Crystal, Space group, System, Theory, Remark, Result
ordered Cd₀.₈₇₅Hg₀.₁₂₅S₀.₈₇₅Se₀.₁₂₅, "R3m, No. 160", "neutral native S interstitial, simulation box of 48 atoms", DFT-HSE06, -, calculated widest gap near the Fermi level 1.168 eV; calculated gap between filled and empty levels 1.168 eV
(010) ordered Sb₂Se₁.₅Te₁.₅ surface, "Immm, No. 71", 6.0 Å thin film, DFT-HSE06, -, work function 3.97 eV
(100) Ca₃Al₂Si₂ surface, "Immm, No. 71", 10.2 Å thin film, DFT (LDA), -, density of states within about 0.2 eV of the Fermi level 0.800 states/eV per atom
ScZrTiAl, P4/nmm, -, DFT-r2SCAN, -, density of states within about 0.2 eV of the Fermi level 0.864 states/eV per atom
Ag2CdHg3Al2S8, C2, -, DFT-PBEsol, -, calculated band gap 0.43 eV
Y₉AgPd₅Cu₃, "Cm, No. 8", dopants on mutually distant sites, PET-OMAD-S (machine-learned potential), "doubtful: the cells may differ in a second way, such as a distortion that only some of them made, so their differences needn't come from the stated change", interaction energy of the pair (negative for attraction) 0.071 eV
Cu₄GaGe, "C2/m, No. 12", "neutral vacancy on the Ga sublattice, 24-atom cell, chemical potentials of the pure elements", r2SCAN+D3(BJ)-ATM+SOC, doubtful: it includes the strain energy of another functional's geometry, defect formation energy 1.55 eV
B₃AlNAsP₂, "Pm, No. 6", -, DFT-r2SCAN, -, bulk modulus 156 GPa
ScTi₂Fe₃, "P4/mmm, No. 123", "W on the Ti site, 1 out of 8", r2SCAN+rVV10, -, substitution energy 0.21 eV
Li₂HgSiSe₄, "Pmn2₁, No. 31", -, PET-MAD-S 1.6 (machine-learned potential), -, volume 24.2 Å³ per atom
(100) BaNiO₂ surface, "Cmcm, No. 63", 5.6 Å thin film, DFT-PBEsol, -, surface energy 0.96 J/m²
Y2Lu2S3O4, Amm2, -, DFT-PBEsol, -, hole mass (harmonic mean over directions) 0.847 m_e; energy of mixing from Y4S3O4 and Lu4S3O4 in the Amm2 structure -1.780 meV/atom